Relaxed structures from a DFT study of Ru(Me-amd)2(CO)2 adsorbed on Ru(0001) precovered with 23.9 B per nm²

They can include metastable forms and reference structures, such as a clean host or a free molecule. Learned potentials proposed many of the starting structures, and made any amorphous part.

A slab (B38C10H18N4O2Ru101), relaxed in rev-vdW-DF2 with the first 50 atoms held:
173
Lattice="13.5531 0 0 -6.7765 11.7373 0 0 0 27.5" pbc="T T F"
Ru 0 1.565 6
Ru 2.711 1.565 6
Ru 5.421 1.565 6
Ru 8.132 1.565 6
Ru 10.842 1.565 6
Ru -1.355 3.912 6
Ru 1.355 3.912 6
Ru 4.066 3.912 6
Ru 6.777 3.912 6
Ru 9.487 3.912 6
Ru -2.711 6.26 6
Ru 0 6.26 6
Ru 2.711 6.26 6
Ru 5.421 6.26 6
Ru 8.132 6.26 6
Ru -4.066 8.607 6
Ru -1.355 8.607 6
Ru 1.355 8.607 6
Ru 4.066 8.607 6
Ru 6.776 8.607 6
Ru -5.421 10.955 6
Ru -2.711 10.955 6
Ru 0 10.955 6
Ru 2.711 10.955 6
Ru 5.421 10.955 6
Ru 1.355 0.782 8.138
Ru 4.066 0.782 8.138
Ru 6.777 0.782 8.138
Ru 9.487 0.782 8.138
Ru 12.198 0.782 8.138
Ru 0 3.13 8.138
Ru 2.711 3.13 8.138
Ru 5.421 3.13 8.138
Ru 8.132 3.13 8.138
Ru 10.843 3.13 8.138
Ru -1.355 5.477 8.138
Ru 1.355 5.477 8.138
Ru 4.066 5.477 8.138
Ru 6.777 5.477 8.138
Ru 9.487 5.477 8.138
Ru -2.711 7.825 8.138
Ru 0 7.825 8.138
Ru 2.711 7.825 8.138
Ru 5.421 7.825 8.138
Ru 8.132 7.825 8.138
Ru -4.066 10.172 8.138
Ru -1.355 10.172 8.138
Ru 1.355 10.172 8.138
Ru 4.066 10.172 8.138
Ru 6.777 10.172 8.138
Ru 0.018 1.578 10.218
Ru 2.725 1.581 10.241
Ru 5.441 1.573 10.191
Ru 10.833 1.578 10.217
Ru 1.371 3.891 10.219
Ru 9.478 3.879 10.239
Ru 2.734 6.242 10.23
Ru -2.706 6.251 10.219
Ru -0.016 6.261 10.226
Ru 8.101 6.274 10.211
Ru -1.354 8.608 10.235
Ru 4.077 8.603 10.246
Ru -2.731 10.936 10.231
Ru 0.022 10.933 10.24
Ru 5.435 10.943 10.228
Ru 8.137 1.579 10.276
Ru -1.359 3.915 10.295
Ru 4.041 3.918 10.252
Ru 6.813 3.91 10.255
Ru 5.42 6.297 10.283
Ru -4.061 8.614 10.289
Ru 1.353 8.615 10.29
Ru 6.768 8.601 10.294
Ru -5.409 10.937 10.302
Ru 2.718 10.959 10.297
Ru 4.12 0.749 12.28
Ru 12.26 0.774 12.293
Ru 5.39 3.113 12.319
Ru 9.451 5.43 12.303
Ru 1.355 5.476 12.304
Ru -1.345 10.203 12.343
Ru 1.345 0.799 12.379
Ru 6.734 0.752 12.351
Ru -0.042 3.114 12.439
Ru 6.794 5.454 12.376
Ru -2.699 7.799 12.43
Ru -0.021 7.811 12.435
Ru 2.634 7.76 12.414
Ru 4.083 10.243 12.442
Ru 9.467 0.795 12.482
Ru -1.33 5.457 12.473
Ru 4.053 5.461 12.53
Ru 6.781 10.216 12.479
Ru 2.724 3.076 12.626
Ru 10.849 3.19 12.551
Ru 5.393 7.874 12.635
Ru 8.187 7.872 12.577
Ru -4.055 10.267 12.74
Ru 1.363 10.125 12.819
Ru 8.055 3.052 12.851
B 10.968 1.581 13.832
B 3.821 8.705 13.826
B 1.244 3.934 13.905
B -2.858 6.012 13.922
B 5.442 6.176 13.852
B 2.971 1.184 14.011
B 4.404 2.11 14.049
B 0.089 0.082 14.105
B 6.324 2.134 14.101
B 4.217 3.93 14.06
B 9.802 4.33 14.126
B 2.688 4.784 14.078
B 8.313 6.343 14.13
B 1.214 7.1 14.15
B -1.285 8.963 14.106
B 7.77 1.17 14.214
B -1.289 2.696 14.181
B 7.126 8.832 14.226
B 2.129 11.606 14.248
B 3.958 11.675 14.18
B 6.551 3.945 14.258
B -0.365 4.334 14.267
B -2.057 4.471 14.285
B -3.871 7.37 14.258
B 2.149 8.616 14.33
B 0.415 8.715 14.301
B -2.919 8.916 14.259
B -4.594 8.964 14.334
B -5.671 10.333 14.348
B -0.273 10.393 14.252
B 1.824 0.107 14.362
B 8.193 4.593 14.368
B 6.636 7.287 14.397
B 3.046 10.181 14.351
B 12.246 0.887 14.592
B 1.142 5.453 14.587
B 6.88 5.623 14.675
B 5.307 3.093 15.154
O -0.348 11.221 15.402
C 7.05 0.664 15.582
H 9.875 2.427 15.906
H 2.588 3.077 16.384
N 5.288 3.026 16.694
H 4.317 4.93 16.861
C 9.922 2.611 16.988
C 4.31 2.06 17.13
H 10.517 3.527 17.14
H -2.119 10.662 17.115
H 2.221 1.527 17.185
C 2.865 2.413 17.217
H 6.078 4.914 17.172
C 5.142 4.358 17.321
N 4.904 0.957 17.432
Ru 6.914 1.514 17.352
H 10.466 1.758 17.442
N 8.583 2.728 17.5
H -3.617 11.49 17.641
C -2.527 11.446 17.768
C 7.716 0.024 18.034
H 2.663 2.959 18.155
H 4.967 4.255 18.399
O 1.387 10.772 18.46
C 8.286 3.25 18.7
H 9.755 4.822 18.761
H -2.286 11.183 18.809
N 7.112 2.798 19.123
C 9.181 4.19 19.451
H 9.9 3.627 20.068
H 8.6 4.836 20.121
C 6.523 3.159 20.387
H 5.52 2.713 20.457
H 6.406 4.252 20.514
H 7.106 2.786 21.25

A slab (B38Ru100), relaxed in rev-vdW-DF2 with the first 50 atoms held:
138
Lattice="13.5531 0 0 -6.7765 11.7373 0 0 0 27.5" pbc="T T F"
Ru 0 1.565 6
Ru 2.711 1.565 6
Ru 5.421 1.565 6
Ru 8.132 1.565 6
Ru 10.842 1.565 6
Ru -1.355 3.912 6
Ru 1.355 3.912 6
Ru 4.066 3.912 6
Ru 6.777 3.912 6
Ru 9.487 3.912 6
Ru -2.711 6.26 6
Ru 0 6.26 6
Ru 2.711 6.26 6
Ru 5.421 6.26 6
Ru 8.132 6.26 6
Ru -4.066 8.607 6
Ru -1.355 8.607 6
Ru 1.355 8.607 6
Ru 4.066 8.607 6
Ru 6.776 8.607 6
Ru -5.421 10.955 6
Ru -2.711 10.955 6
Ru 0 10.955 6
Ru 2.711 10.955 6
Ru 5.421 10.955 6
Ru 1.355 0.782 8.138
Ru 4.066 0.782 8.138
Ru 6.777 0.782 8.138
Ru 9.487 0.782 8.138
Ru 12.198 0.782 8.138
Ru 0 3.13 8.138
Ru 2.711 3.13 8.138
Ru 5.421 3.13 8.138
Ru 8.132 3.13 8.138
Ru 10.843 3.13 8.138
Ru -1.355 5.477 8.138
Ru 1.355 5.477 8.138
Ru 4.066 5.477 8.138
Ru 6.777 5.477 8.138
Ru 9.487 5.477 8.138
Ru -2.711 7.825 8.138
Ru 0 7.825 8.138
Ru 2.711 7.825 8.138
Ru 5.421 7.825 8.138
Ru 8.132 7.825 8.138
Ru -4.066 10.172 8.138
Ru -1.355 10.172 8.138
Ru 1.355 10.172 8.138
Ru 4.066 10.172 8.138
Ru 6.777 10.172 8.138
Ru 0.006 1.582 10.218
Ru 2.721 1.587 10.246
Ru 5.425 1.578 10.211
Ru 10.824 1.573 10.228
Ru 1.374 3.891 10.225
Ru 9.486 3.865 10.244
Ru -2.699 6.249 10.207
Ru 2.738 6.232 10.226
Ru -0.016 6.271 10.226
Ru 8.111 6.285 10.207
Ru -1.35 8.615 10.236
Ru 4.08 8.599 10.248
Ru 0.014 10.935 10.223
Ru 5.433 10.949 10.233
Ru -2.733 10.95 10.222
Ru 8.135 1.55 10.292
Ru -1.361 3.912 10.296
Ru 4.056 3.913 10.278
Ru 6.798 3.899 10.269
Ru 5.423 6.295 10.275
Ru -4.065 8.621 10.284
Ru 1.356 8.601 10.288
Ru 6.771 8.6 10.29
Ru -5.412 10.943 10.297
Ru 2.717 10.97 10.315
Ru 4.096 0.767 12.29
Ru 12.232 0.785 12.304
Ru 9.473 5.448 12.29
Ru 1.358 5.473 12.3
Ru 6.812 5.482 12.343
Ru -1.363 10.177 12.328
Ru 6.74 0.702 12.353
Ru 1.318 0.798 12.373
Ru -0.048 3.119 12.446
Ru 5.417 3.099 12.4
Ru 2.652 7.724 12.394
Ru -2.688 7.796 12.393
Ru 4.112 10.254 12.432
Ru -1.325 5.462 12.452
Ru 4.069 5.468 12.544
Ru -0.028 7.837 12.457
Ru 6.794 10.213 12.472
Ru 9.39 0.781 12.605
Ru 8.074 3.116 12.554
Ru 10.847 3.192 12.566
Ru 5.406 7.874 12.633
Ru 8.224 7.88 12.581
Ru 2.706 3.086 12.659
Ru 1.47 10.056 12.679
Ru -4.051 10.287 12.692
B 5.497 6.167 13.849
B 3.829 8.695 13.803
B 10.913 1.584 13.887
B 1.236 3.949 13.926
B -2.834 6.066 13.906
B 2.873 1.212 14.007
B 4.286 2.091 14.05
B -0.01 10.768 13.955
B 0.053 0.061 14.098
B 4.178 3.992 14.081
B 2.656 4.836 14.066
B 8.418 6.362 14.122
B 1.197 7.116 14.14
B -1.301 2.674 14.172
B 6.705 3.936 14.191
B 9.878 4.381 14.164
B 7.166 8.826 14.222
B -2.769 9.063 14.17
B 3.927 11.671 14.179
B 6.648 2.121 14.255
B -0.363 4.338 14.278
B -2.021 4.508 14.29
B 8.282 4.577 14.31
B -3.775 7.464 14.266
B 2.16 8.607 14.308
B 0.465 8.826 14.302
B -4.504 9.011 14.318
B -1.136 9.357 14.318
B 3.07 10.156 14.347
B 1.771 0.115 14.379
B 7.444 0.686 14.392
B 6.691 7.28 14.374
B -5.656 10.322 14.351
B 1.994 11.445 14.372
B 12.221 0.878 14.597
B 1.123 5.476 14.592
B 6.969 5.615 14.625
B 5.378 3.087 14.766
